Simulation summary

[r2SCAN] monoclinic PdNi7GeSi7 (Pm, No. 6), neutral Si vacancy (V_Si) (site 4 of 7), supercell of 32 atoms: density of states within about 0.4 eV of the Fermi level = 0.292 states/eV per atom
[PBEsol] trigonal Mg3Y3IrAgCu (P3, No. 143): density of states within about 0.4 eV of the Fermi level = 0.755 states/eV per atom
[SOGGA] cubic BaSrPdAg (F-43m, No. 216), neutral Ba vacancy (V_Ba), supercell of 32 atoms: density of states within about 0.4 eV of the Fermi level = 0.454 states/eV per atom
[HSE03] hexagonal Ta2Mo5C3N4 (P-6m2, No. 187): density of states within about 0.4 eV of the Fermi level = 0.337 states/eV per atom
[r2SCAN+SOC] trigonal NiAuAgIn2 (P3m1, No. 156): density of states within about 0.4 eV of the Fermi level = 0.484 states/eV per atom
[SG4] tetragonal Ca2AuCu3Ge4 (P-4m2, No. 115), Pt-on-Au substitution (Pt_Au), 1-in-4 replacement: density of states within about 0.4 eV of the Fermi level = 0.382 states/eV per atom
[HSE06+D3(BJ)] HfTaS2Se2 (P3m1): density of states within about 0.4 eV of the Fermi level = 0.288 states/eV per atom
[PBEsol] fluorite-type PtSn2 (Fm-3m), Cd substituting for Pt, 1 in 8 (remark: doubtful): density of states within about 0.4 eV of the Fermi level = 0.443 states/eV per atom
[LDA] Hf5Si3 (P63/mcm): density of states within about 0.4 eV of the Fermi level = 0.500 states/eV per atom
[r2SCAN+SOC] tetragonal ordered Ta0.375Nb0.625 (P4/mmm, No. 123): density of states within about 0.4 eV of the Fermi level = 1.361 states/eV per atom
[r2SCAN+rVV10] tetragonal NbCoAl5 (P4/mmm, No. 123): density of states within about 0.4 eV of the Fermi level = 0.443 states/eV per atom
[rev-vdW-DF2] orthorhombic LaIrZn (Pnma, No. 62), neutral La-on-Ir antisite defect (La_Ir), supercell of 24 atoms: density of states within about 0.4 eV of the Fermi level = 0.587 states/eV per atom
[LDA] Ir3Zn2 (R-3m): density of states within about 0.4 eV of the Fermi level = 0.708 states/eV per atom
[BEEF-vdW] rhombohedral Hf2WCr3 (R-3m, No. 166): density of states within about 0.4 eV of the Fermi level = 0.697 states/eV per atom
[r2SCAN] trigonal LaSc2NO2 (P-3m1, No. 164): density of states within about 0.4 eV of the Fermi level = 0.234 states/eV per atom
[HISS] tetragonal Pd3CuGa2 (P4/mmm, No. 123), Pt-on-Cu substitution (Pt_Cu), 1-in-4 replacement: density of states within about 0.4 eV of the Fermi level = 0.248 states/eV per atom
[PBEsol] monoclinic TaNb5W (Cm, No. 8): density of states within about 0.4 eV of the Fermi level = 1.201 states/eV per atom, energy of mixing from Ta6W and Nb6W in the C2/m structure = 2.483 meV/atom
[PBEsol] monoclinic Nb5CuO6 (Cm, No. 8), short dopant–dopant distance: density of states within about 0.4 eV of the Fermi level = 0.344 states/eV per atom, interaction energy of the pair (negative for attraction) = -0.238 eV
[r2SCAN] cubic Pt7Ag (Fm-3m, No. 225), neutral Pt-on-Ag antisite defect (Pt_Ag), supercell of 32 atoms: density of states within about 0.4 eV of the Fermi level = 1.259 states/eV per atom
[r2SCAN+SOC] RaAs3 (C2/m): density of states within about 0.4 eV of the Fermi level = 0.092 states/eV per atom
[SG4] Nb2CSe2, isolated sheet: density of states within about 0.4 eV of the Fermi level = 0.243 states/eV per atom
[r2SCAN+SOC] VWCr2 (P4/mmm), Hf substituting for W, 1 in 8 (remark: doubtful: the average over energy may be far from the value at the Fermi level itself, and can even change the other way): density of states within about 0.4 eV of the Fermi level = 0.686 states/eV per atom
[HSE12s] TaW2S5Se (Cm), P substituting for S (site 3 of 3), 20% P: density of states within about 0.4 eV of the Fermi level = 0.429 states/eV per atom
[r2SCAN+D3(BJ)-ATM+SOC] Sr2Ir4InGe3 (C222), Si substituting for Ge (4-fold site), 1 in 9: density of states within about 0.4 eV of the Fermi level = 0.417 states/eV per atom
[r2SCAN] triclinic Cu5Si2S7 (P1, No. 1), Ni-on-Cu substitution (Ni_Cu) (site 3 of 3), 1-in-10 replacement: density of states within about 0.4 eV of the Fermi level = 0.383 states/eV per atom, spin polarisation near the Fermi level = -8.27 %, net spin moment of the cell = 2.162 μB, largest spin moment on one atom = 1.254 μB
[r2SCAN+rVV10] tetragonal AlZrTe (P4/nmm, No. 129): density of states within about 0.4 eV of the Fermi level = 0.646 states/eV per atom
[PBEsol] La2PtPdAsP (Cm): density of states within about 0.4 eV of the Fermi level = 0.393 states/eV per atom, energy of mixing from La2PtPdP2 and La2PtPdAs2 in the P-6m2 structure = -0.074 meV/atom
[r2SCAN] cubic V6RhSi (Pm-3, No. 200), As-on-Si substitution (As_Si), 1-in-4 replacement: density of states within about 0.4 eV of the Fermi level = 1.075 states/eV per atom
[TASK] URuAl (P-62m), neutral Al interstitial, 27-atom cell: density of states within about 0.4 eV of the Fermi level = 1.065 states/eV per atom, spin polarisation near the Fermi level = 43.75 %, net spin moment of the cell = 17.13 μB, largest spin moment on one atom = 2.356 μB
[LDA] tetragonal ordered Ta0.5Nb0.5Mo (P4/mmm, No. 123): density of states within about 0.4 eV of the Fermi level = 0.658 states/eV per atom
[MS-PBEl] monoclinic Ti5Nb3C4 (Cm, No. 8): density of states within about 0.4 eV of the Fermi level = 0.621 states/eV per atom
[HSE06] Rh5PdSe8 (I-4m2), neutral Rh vacancy (4-fold site), 28-atom cell: density of states within about 0.4 eV of the Fermi level = 0.409 states/eV per atom